First-principles data

Q: What does DFT (PBEsol) give for NbAs2 in I4/mmm (remark: doubtful: it includes the strain energy of another functional's geometry)?
A: The heat of formation is -0.47 eV atom⁻¹.

As measured, BeSeO4 (phase not stated) has a formation enthalpy of -884.6 kJ/mol (single crystal, 298.15 K, solution calorimetry).
Q: What does DFT-LDA give for BeSeO4 in I-4?
A: The heat of formation is -1.62 eV atom⁻¹.

Q: What does SCAN give for HfNiSi2 in Pmm2 (remark: doubtful: it includes the strain energy of another functional's geometry)?
A: The heat of formation is -0.41 eV atom⁻¹.

Task: estimate the PBE+U result for GdNi2Al3 in P6/mmm.
Answer: heat of formation -0.63 eV atom⁻¹

Q: What does r2SCAN meta-GGA give for GeZrO4 in R-3m?
A: The heat of formation is -2.40 eV atom⁻¹.

Q: What does r2SCAN meta-GGA give for Mg4TiSiO8 in P3m1?
A: The heat of formation is -3.07 eV atom⁻¹.

Q: What does DFT (PBEsol) give for SrCaSn2O6 in I-42m (remark: doubtful: it includes the strain energy of another functional's geometry)?
A: The heat of formation is -2.32 eV atom⁻¹.

Task: estimate the r2SCAN meta-GGA result for Ba2MnMoO6 in I4/mmm (remark: not the ground state).
Answer: heat of formation -2.68 eV atom⁻¹

Q: What does DFT (PBE) give for Ge2N2O in Cmc21?
A: The heat of formation is -0.42 eV atom⁻¹.

Task: estimate the PET-MAD-S 1.6 (machine-learned potential) result for Mg7SeSTe5 in Cm.
Answer: heat of formation -1.20 eV atom⁻¹

Task: estimate the SevenNet-l3i5 (machine-learned potential) result for Pd3Bi2Se2 in R-3m.
Answer: heat of formation -0.33 eV atom⁻¹

Task: estimate the PET-MAD-S 1.6 (machine-learned potential) result for InBAlN3 in P3m1.
Answer: heat of formation -0.50 eV atom⁻¹

Task: estimate the PET-OMat-S (machine-learned potential) result for ZrTi2N3 in C2/c.
Answer: heat of formation -1.75 eV atom⁻¹

Q: What does DFT (PBE) give for ZrVN2 in Pmm2?
A: The heat of formation is -1.08 eV atom⁻¹.

Task: estimate the r2SCAN meta-GGA result for CSiO4 in P21 (remark: doubtful: it includes the strain energy of another functional's geometry).
Answer: heat of formation -1.95 eV atom⁻¹

Q: What does SevenNet-l3i5 (machine-learned potential) give for Mg2Bi in P6/mmm (remark: doubtful: it relaxed to a cell whose proportions differ from the given one's by over 8%)?
A: The heat of formation is 0.03 eV atom⁻¹.

Q: What does PET-OMat-S (machine-learned potential) give for Ca2TiMnBi4 in P-4m2?
A: The heat of formation is -0.31 eV atom⁻¹.

Q: What does DFT (PBE) give for SnSi2Ge3 in P3m1?
A: The heat of formation is 0.09 eV atom⁻¹.

Task: estimate the DFT (PBE) result for TaMoN2 in P3m1 (remark: doubtful: it includes the strain energy of another functional's geometry).
Answer: heat of formation -0.42 eV atom⁻¹

Task: estimate the DFT (PBEsol) result for ordered GaTe0.5S0.5 in R-3m.
Answer: heat of formation -0.28 eV atom⁻¹

Task: estimate the DFT (PBEsol) result for CaPbTi2O6 in P4mm (remark: doubtful: it includes the strain energy of another functional's geometry).
Answer: heat of formation -2.75 eV atom⁻¹

Q: What does PBE+U give for CrSbO3 in R3c?
A: The heat of formation is -1.96 eV atom⁻¹.

Q: What does DFT-LDA give for ordered In0.5Al1.5O3 in R32 (38% unlike-species pairs, R3 ordering) (remark: doubtful: it includes the strain energy of another functional's geometry)?
A: The heat of formation is -3.11 eV atom⁻¹.

Q: What does rSCAN give for ordered Ta0.5Nb0.5C in P-6 (remark: doubtful: it includes the strain energy of another functional's geometry)?
A: The heat of formation is -0.19 eV atom⁻¹.

Task: estimate the DFT (PBEsol) result for Sc2RuFeO6 in R3 (remark: doubtful: it includes the strain energy of another functional's geometry).
Answer: heat of formation -2.30 eV atom⁻¹

Q: What does r2SCAN meta-GGA give for Ag2Cu3InSn2 in Pm?
A: The heat of formation is 0.10 eV atom⁻¹.

Task: estimate the DFT (PBEsol) result for In3P2As in Imm2.
Answer: heat of formation -0.20 eV atom⁻¹

Q: What does DFT (PBEsol) give for ordered Hg0.625Zn0.375S0.125Se0.875 in R3m?
A: The heat of formation is -0.34 eV atom⁻¹.

Task: estimate the DFT (PBEsol) result for TaNb2Mo3Co7 in R3m.
Answer: heat of formation -0.16 eV atom⁻¹

Task: estimate the SevenNet-l3i5 (machine-learned potential) result for PbCdTe2 in P3m1.
Answer: heat of formation -0.35 eV atom⁻¹

Q: What does DFT (PBE) give for ordered Hf0.6Zr0.4N in R-3m?
A: The heat of formation is -1.76 eV atom⁻¹.

Q: What does DFT (PBE) give for ordered Ba0.5Sr0.5ZrO3 in P4/mmm (remark: doubtful: it includes the strain energy of another functional's geometry)?
A: The heat of formation is -3.24 eV atom⁻¹.